Crystal	Symmetry	Case	Method	Remark	Result
Zr2W2C3	R-3m	-	DFT-r2SCAN	-	lattice constant a 3.163 Å; lattice constant c 30.70 Å; density 10.98 g/cm³; mean distance to the nearest neighbour 2.199 Å; shortest distance between two atoms 2.132 Å
TiAl3-type VPd3	-	point defect Sn(Pd) (site 2 of 2), 1 out of 24	SevenNet-l3i5 (machine-learned potential)	-	substitution energy -0.3 eV
indium niobate	P2/c	point defect P(In), 1 out of 4	DFT-r2SCAN	-	lattice constant a 4.751 Å; lattice constant b 5.990 Å; lattice constant c 5.122 Å; mean distance from the doped site to its 6 nearest neighbours 2.219 Å; change in volume per atom 0.402 %
Ba3MgLa3Se8	R-3m	point defect V(Ba)×, 30 atoms per supercell	DFT-r2SCAN	-	density of states within about 0.4 eV of the Fermi level 0.001 states/eV per atom
(0 0 1) CaNi4Sn6 surface	I-42m	t_film = 9.4 Å	r2SCAN+rVV10	-	work function 4.6 eV
Fe6GeSi	P4/mmm	point defect V(Si)×, 32 atoms per supercell	N12	-	density of states within about 0.4 eV of the Fermi level 0.876 states/eV per atom; spin polarisation near the Fermi level -48.85 %; net spin moment of the cell 53 μB; largest spin moment on one atom 2.317 μB
GeS2	I-42d	Ru substituting for Ge, 1 in 10	DFT-PBEsol	-	substitution energy 1.6 eV
Ta2Co2AlSb	I-42d	-	HSEsol+SOC	-	computed smallest direct gap 1.298 eV
HfPd2Te6	P-3m1	point defect Pt(Pd), 1 out of 8	PET-MAD-S 1.6 (machine-learned potential)	doubtful: it includes the strain energy of another functional's geometry	substitution energy -0.4 eV
Ta8Rh	-	(110)-cut slab, thickness ~14 Å, Mo replacing the outermost Ta atoms	DFT-HSE06	-	work function 4.7 eV
Mg2Cu4Si2S2SbTe5	P1	far configuration	rev-vdW-DF2	doubtful: it includes the strain energy of another functional's geometry	interaction energy of the pair (negative for attraction) -0.043 eV
Cs4O5At	I4	point defect O(i)×, 30 atoms per supercell	DFT-r2SCAN	-	largest shift of a host atom 0.388 Å
ZrSn2S6	P-31m	sheet, 1 layer	PET-OMAD-S+D3(BJ) (machine-learned potential)	-	energy of formation -0.8 eV per atom
(1 0 1) Ta5Fe surface	P4/mmm	t_film = 6.0 Å	DFT-HSE06	-	work function 3.7 eV
Pb2SnSSe2	Imm2	-	DFT-PBEsol	-	lowest optical phonon at the zone centre (negative if imaginary) 31.60 cm⁻¹
RuCu3O6	R-3	point defect Mn(Ru) (site 1 of 2), 1 out of 4	DFT-r2SCAN	-	lattice constant a 8.658 Å; lattice constant c 9.162 Å; mean distance from the doped site to its 6 nearest neighbours 1.901 Å; change in volume per atom -1.484 %
B-tantala	-	point defect Cd(Ta), 1 out of 8	DFT (LDA)	doubtful: it includes the strain energy of another functional's geometry	substitution energy 13.2 eV
Ag2ZnAlTe4	I-4	-	rMS-RPBEl	-	density of states within about 0.4 eV of the Fermi level 0.517 states/eV per atom
(0 0 1) In2PSb surface	P21/m	t_film = 10.8 Å	DFT-PBEsol	-	surface energy 0.3 J/m²
FeCoAs	P31m	point defect Ir(Co), 1 out of 9	PBEsol+DMFT	-	largest lasting moment of a d shell in the paramagnet 2.081 μB; largest instantaneous moment of a d shell 2.453 μB
Ti3Ta2C4	C2/m	-	SevenNet-l3i5 (machine-learned potential)	-	volume 12 Å³ per atom
Cu2TeSe3	Cc	-	SOGGA	-	computed widest gap near the Fermi level 0.331 eV; computed gap between filled and empty levels 0.331 eV
BaZnIn3	I4mm	point defect In(Ba)×, 25-atom host supercell, chemical potentials taken from the elemental phases	MS0	doubtful: it includes the strain energy of another functional's geometry	defect formation energy 2.9 eV
AuSbTe2	Cmmm	-	DFT-HSE06	-	density of states within about 0.4 eV of the Fermi level 0.398 states/eV per atom